Computed values

formula  space group  functional  result
BaAg₂SiSe₄  I4̄2m  r²SCAN and r²SCAN+rVV10  highest linear electro-optical (Pockels) coefficient 2.31 pm/V; max. electro-optic FOM (n³r) 38.9 pm/V; max. EO figure of merit n³r/εr (εr parallel to the field) 3.68 pm/V
AgInGeSe₄  I4̄  r²SCAN and r²SCAN+rVV10  highest linear electro-optical (Pockels) coefficient 6.65 pm/V; max. electro-optic FOM (n³r) 126 pm/V; max. EO figure of merit n³r/εr (εr parallel to the field) 12.6 pm/V
BaZnF₄  Cmc2₁  r2SCAN meta-GGA  highest linear electro-optical (Pockels) coefficient 1.39 pm/V; max. electro-optic FOM (n³r) 5.15 pm/V; max. EO figure of merit n³r/εr (εr parallel to the field) 0.47 pm/V
BiGeSbO₆  P312  r2SCAN meta-GGA  highest linear electro-optical (Pockels) coefficient 0.58 pm/V; max. electro-optic FOM (n³r) 5.80 pm/V; max. EO figure of merit n³r/εr (εr parallel to the field) 0.26 pm/V
La₃Au₃Sb₄  I4̄3d  r²SCAN and r²SCAN+rVV10  highest linear electro-optical (Pockels) coefficient 0.37 pm/V; max. electro-optic FOM (n³r) 40.1 pm/V; max. EO figure of merit n³r/εr (εr parallel to the field) 1.44 pm/V; RI 4.756
Ba₂MgGe₂O₇  P4̄2₁m  r2SCAN meta-GGA  highest linear electro-optical (Pockels) coefficient 0.35 pm/V; max. electro-optic FOM (n³r) 1.81 pm/V; max. EO figure of merit n³r/εr (εr parallel to the field) 0.20 pm/V
LaPdSbO6  P312  r2SCAN meta-GGA  highest linear electro-optical (Pockels) coefficient 1.86 pm/V; max. electro-optic FOM (n³r) 22.3 pm/V; max. EO figure of merit n³r/εr (εr parallel to the field) 1.46 pm/V
BiMg₂AlO₆  R3  r2SCAN meta-GGA  highest linear electro-optical (Pockels) coefficient 4.06 pm/V; max. electro-optic FOM (n³r) 35.0 pm/V; max. EO figure of merit n³r/εr (εr parallel to the field) 2.70 pm/V
Pb3Zn3WO6(PO4)2  P321  r2SCAN meta-GGA  highest linear electro-optical (Pockels) coefficient 6.22 pm/V; max. electro-optic FOM (n³r) 51.2 pm/V; max. EO figure of merit n³r/εr (εr parallel to the field) 2.17 pm/V
In2Te2Se  I41md  r²SCAN and r²SCAN+rVV10  highest linear electro-optical (Pockels) coefficient 2.60 pm/V; max. electro-optic FOM (n³r) 35.4 pm/V; max. EO figure of merit n³r/εr (εr parallel to the field) 4.46 pm/V
Sr2Zn2O2SeS  P3m1  r2SCAN meta-GGA  highest linear electro-optical (Pockels) coefficient 2.86 pm/V; max. electro-optic FOM (n³r) 23.0 pm/V; max. EO figure of merit n³r/εr (εr parallel to the field) 2.49 pm/V
Zr₃O₃N₂  Cm  r2SCAN meta-GGA  highest linear electro-optical (Pockels) coefficient 3.66 pm/V; max. electro-optic FOM (n³r) 47.0 pm/V; max. EO figure of merit n³r/εr (εr parallel to the field) 2.77 pm/V
Mg4TeSe3  R3m  r²SCAN and r²SCAN+rVV10  highest linear electro-optical (Pockels) coefficient 0.48 pm/V; max. electro-optic FOM (n³r) 4.58 pm/V; max. EO figure of merit n³r/εr (εr parallel to the field) 0.67 pm/V
TiRuTe  F4̄3m  r2SCAN meta-GGA  highest linear electro-optical (Pockels) coefficient 1.15 pm/V; max. electro-optic FOM (n³r) 81.8 pm/V; max. EO figure of merit n³r/εr (εr parallel to the field) 2.79 pm/V; RI 4.147
BaSn₂O₂(OH)₂  P2₁/m  r²SCAN+rVV10  highest linear electro-optical (Pockels) coefficient 0.00 pm/V; max. electro-optic FOM (n³r) 0.00 pm/V; max. EO figure of merit n³r/εr (εr parallel to the field) 0.00 pm/V
InSnF₃  Cm  r²SCAN and r²SCAN+rVV10  highest linear electro-optical (Pockels) coefficient 24.0 pm/V; max. electro-optic FOM (n³r) 222 pm/V; max. EO figure of merit n³r/εr (εr parallel to the field) 9.12 pm/V
AgAlTeS  Cc  r²SCAN and r²SCAN+rVV10  highest linear electro-optical (Pockels) coefficient 4.28 pm/V; max. electro-optic FOM (n³r) 74.6 pm/V; max. EO figure of merit n³r/εr (εr parallel to the field) 8.12 pm/V
ZnGa2Se2S2  P1  r2SCAN meta-GGA  highest linear electro-optical (Pockels) coefficient 3.77 pm/V; max. electro-optic FOM (n³r) 56.9 pm/V; max. EO figure of merit n³r/εr (εr parallel to the field) 6.23 pm/V
YSc(AsO₄)₂  I4̄m2  r2SCAN meta-GGA  highest linear electro-optical (Pockels) coefficient 1.88 pm/V; max. electro-optic FOM (n³r) 12.7 pm/V; max. EO figure of merit n³r/εr (εr parallel to the field) 1.09 pm/V
CaY₄S₇  Cm  r2SCAN meta-GGA  highest linear electro-optical (Pockels) coefficient 4.33 pm/V; max. electro-optic FOM (n³r) 61.2 pm/V; max. EO figure of merit n³r/εr (εr parallel to the field) 1.86 pm/V
Y3CuSiS7  P63  r2SCAN meta-GGA  highest linear electro-optical (Pockels) coefficient 1.46 pm/V; max. electro-optic FOM (n³r) 24.9 pm/V; max. EO figure of merit n³r/εr (εr parallel to the field) 1.47 pm/V
SrAl2O4  C2  r2SCAN meta-GGA  highest linear electro-optical (Pockels) coefficient 1.92 pm/V; max. electro-optic FOM (n³r) 8.67 pm/V; max. EO figure of merit n³r/εr (εr parallel to the field) 0.95 pm/V
InAlAs₂  R3m  r²SCAN and r²SCAN+rVV10  highest linear electro-optical (Pockels) coefficient 2.64 pm/V; max. electro-optic FOM (n³r) 82.2 pm/V; max. EO figure of merit n³r/εr (εr parallel to the field) 6.73 pm/V
YCuSc4S8  R3m  r2SCAN meta-GGA  highest linear electro-optical (Pockels) coefficient 4.48 pm/V; max. electro-optic FOM (n³r) 83.2 pm/V; max. EO figure of merit n³r/εr (εr parallel to the field) 6.00 pm/V